DFT results

A C atom (bonded to 3 H and C) of intact adsorbed RuCpEt(CO)2 on hydroxylated m-HfO₂(1̄11) slab with 2.3 singly coordinated and 2.3 bridge-bonded OH groups per nm² of surface (adsorbate coverage of 0.76 per nm²) was studied in r²SCAN ΔSCF on r²SCAN+rVV10 geometries (remark: not checked against measurements), where its core-level C 1s binding-energy shift (relative to C bonded to 3 H and C in gaseous RuCpEt(CO)2) equals -0.42 eV, its initial-state part of the C 1s shift (relative to C bonded to 3 H and C in gaseous RuCpEt(CO)2) equals 0.61 eV and its final-state (screening) part of the C 1s shift (relative to C bonded to 3 H and C in gaseous RuCpEt(CO)2) equals -1.03 eV. A C atom (in CH5O3Si; bonded to 3 H and Si) of the adsorbed product of the step O-SiH2Me* + O3 → O-SiHMe(OOOH)* (earlier: SiH3Me binds at O-H and loses H as H2) on α-cristobalite SiO2(101) with 4.9 single silanols per nm² (coverage 0.61 per nm²) was studied in PBEsol ΔSCF on r²SCAN+rVV10 geometries (remark: not checked against measurements; the product may have lower forms), where its core-level C 1s binding-energy shift (relative to C bonded to 3 H and Si in gaseous SiH3Me) equals -0.59 eV. Within HSE06 ΔSCF on r²SCAN+rVV10 geometries, a C atom (bonded to 2 C and N) of intact adsorbed aniline on bare alpha-Al₂O₃ (11̄02) (adsorbate coverage of 0.82 per nm²) (remark: not checked against measurements) is found to have a core-level C 1s binding-energy shift (relative to C bonded to N and 2 C in gaseous aniline) of 0.20 eV. A C atom (bonded to 3 H and N; one of 4 alike) of intact adsorbed Hf(NEtMe)4 on uncovered (111) face of iridium (adsorbate coverage of 0.63 per nm²) was studied in r²SCAN ΔSCF on r²SCAN+rVV10 geometries (remark: not checked against measurements), where its core-level C 1s binding-energy shift (relative to C bonded to 3 H and N in gaseous Hf(NEtMe)4, a mean over 4 such atoms, after adding the adsorbate-free surface's work function) equals -0.70 eV, its initial-state part of the C 1s shift (relative to C bonded to 3 H and N in gaseous Hf(NEtMe)4, a mean over 4 such atoms, after adding the adsorbate-free surface's work function) equals 1.51 eV and its final-state (screening) part of the C 1s shift (relative to C bonded to 3 H and N in gaseous Hf(NEtMe)4, a mean over 4 such atoms, after adding the adsorbate-free surface's work function) equals -2.21 eV. Within HSE06 ΔSCF on r²SCAN+rVV10 geometries, a C atom (in C6H18HfN3; bonded to 3 H and N; one of 6 alike) of the adsorbed product of the step S-H* + Hf(NMe2)4 → S-Hf(NMe2)3* + HNMe2 on Ge(100)-(2×1) with one SH and one H coadsorbed on each dimer in a non-alternating arrangement along the row (adsorbate coverage of 0.78 per nm²) (remark: not checked against measurements; the product may have lower forms) is found to have a core-level C 1s binding-energy shift (relative to C bonded to 3 H and N in gaseous Hf(NMe2)4, a mean over 8 such atoms) of -0.09 eV. A C atom (in C11H22HfN3; bonded to 2 C and Hf, and to Si of the surface) of reacted HfCp(NMe2)3 (split into C11H22HfN3 (on N and Si) and H (on N)) on clean β-Si₃N₄(0001) surface (adsorbate coverage of 0.67 per nm²) was studied in HSE06 ΔSCF on r²SCAN+rVV10 geometries (remark: not checked against measurements; the surface is metastable, as it has a lower form; other products may be lower), where its core-level C 1s binding-energy shift (relative to C bonded to H, 2 C and Hf in gaseous HfCp(NMe2)3) equals -0.25 eV. Within PBEsol ΔSCF on r²SCAN+rVV10 geometries, a C atom (bonded to 3 H and C; 1.8 Å above the adsorbate-free surface's top heavy atom) of intact adsorbed GaEt3 on bare monoclinic ZrO2(-111) (coverage 0.75 per nm²) (remark: not checked against measurements) is found to have a core-level C 1s binding-energy shift (relative to C bonded to 3 H and C in gaseous GaEt3) of -0.75 eV.